[PET-OMat-S (machine-learned potential)] MgTaRh2 (space group I4/mmm), V_Ta (q = 0), relative to the pure elements, supercell of 32 atoms: formation energy = 1.73 eV
[PET-OMAD-S (machine-learned potential)] Li2RhGa (space group F-43m), V_Li (q = 0) (next to 4 Ga and 4 Li), relative to the pure elements, supercell of 32 atoms: formation energy = 1.06 eV
[WC] W2B (space group I4/mcm): average DOS within approximately ±0.4 eV of the Fermi level = 0.542 states/eV per atom
[mBEEF] Hf2TaRu (space group P4/mmm), Sc_Hf, sublattice concentration 1/16 (remark: doubtful: it includes the strain energy of another functional's geometry): substitutional energy = 0.38 eV